Sr3Cu2Fe2As4 [P-3m1] by TASK → average DOS within approximately ±0.4 eV of the Fermi level 0.317 states/eV per atom, spin polarization near EF -21.68 %, maximum site-projected spin moment 3.291 Bohr magnetons
La5Co2Te [Fmmm], I_Te, 1 in 4 by DFT-LDA (remark: doubtful: the cells may differ in a second way, such as a distortion that only some of them made, so their differences needn't come from the stated change) → average DOS within approximately ±0.4 eV of the Fermi level 0.979 states/eV per atom
TiPd2 [I4/mmm], Ir_Pd, 1 in 18 by BEEF-vdW → average DOS within approximately ±0.4 eV of the Fermi level 0.675 states/eV per atom
Zr2BTe [P63/mmc], Br substituting for Te, 25% Br by optB88-vdW → average DOS within approximately ±0.4 eV of the Fermi level 0.430 states/eV per atom